{"compound": "Sn solute at the (10-12)[1-210] STGB in hcp Ru", "system": "areal solute density 1.46 atoms/nm²", "method": "DFT (PBEsol)", "remark": "the same calculation in r2SCAN missed its lab check", "E_seg at the most stable site (reference: most stable site in bulk Ru, negative = bound) [eV]": -0.55}